Simulation summary

Calculations on the complex formed by C incorporated on the O sublattice and C incorporated on the O sublattice in monoclinic Ga2O3 (charge +1, spin 1/2, on the O site with 3 Ga at a mean 1.91 Å and the O site with 3 Ga at a mean 1.91 Å, about Ci symmetry, nucleus: Ga with 5 O at 1.94 to 2.11 Å and 1 C at 2.13 Å, 2.13 Å from the atom with the most spin, mean of 2 alike) with hybrid DFT (HSE06) (remark: the isotropic part lacks core polarization) yield a principal value of A(⁶⁹Ga) closest to zero of 570 MHz, a middle principal value of A(⁶⁹Ga) by magnitude of 570 MHz and a gallium-69 hyperfine parameter along the principal axis of strongest coupling of 646 MHz.

Calculations on Mn on Ga's site next to Sc on Ga's site in wurtzite GaN [P63mc] (charge 0, spin 2, about Cs symmetry, nucleus: Ga with 4 N at 1.94 to 1.96 Å, 3.12 Å from the atom with the most spin, mean of 2 alike) with hybrid DFT (HSE06) (remark: the isotropic part lacks core polarization) yield a principal value of A(⁶⁹Ga) closest to zero of 9.06 MHz, a middle principal value of A(⁶⁹Ga) by magnitude of 9.31 MHz and a gallium-69 hyperfine parameter along the principal axis of strongest coupling of 11.4 MHz.

With hybrid DFT (HSE06), we obtain for the complex formed by a Ga-on-As antisite and C incorporated on the As sublattice in cubic GaAs (charge 0, spin 1/2, about Cs symmetry, nucleus: Ga with 1 Ga at 2.38 Å and 3 As at 2.45 to 2.47 Å, 2.38 Å from the atom with the most spin) (remark: probably depends on the cell's size; rough, as it's sensitive to the k-mesh; the isotropic part lacks core polarization) a principal value of A(⁶⁹Ga) closest to zero of -71.3 MHz, a middle principal value of A(⁶⁹Ga) by magnitude of -71.9 MHz and a gallium-69 hyperfine parameter along the principal axis of strongest coupling of -76.0 MHz.